## SrPr3Ni4 (No. 11), compare: mixture
PBEsol results
remark: 4f levels left out
PBEsol equilibrium volume: 22.27 Å^3/atom
E_f (PBEsol): -0.175 eV per atom

## YNbSi (No. 129), compare: mixture
PBEsol results
PBEsol equilibrium volume: 20.19 Å^3/atom
E_f (PBEsol): -0.687 eV per atom
largest magnetic moment on any atom in GGA-PBEsol: 0.17 μB

## half-Heusler FeTiTe, compare: mixture
PBEsol results
PBEsol equilibrium volume: 16.32 Å^3/atom
E_f (PBEsol): -0.584 eV per atom

## BaAl4 (No. 139), compare: mixture
PBEsol results
PBEsol equilibrium volume: 22.93 Å^3/atom
E_f (PBEsol): -0.247 eV per atom
measured: formation enthalpy -28 kcal/mol (298 K)

## Ba4Al2Hf2O11 (No. 194), compare: mixture
PBEsol results
PBEsol equilibrium volume: 14.28 Å^3/atom
E_f (PBEsol): -3.205 eV per atom